Simulation summary

MgGePAs (I2₁2₁2₁) / DFT (PBEsol) / average volume per atom 23 Å³ per atom
SrCaTi₂O₆ (I4̄2m) / MACE-MPA-0 (machine-learned potential) / average volume per atom 12 Å³ per atom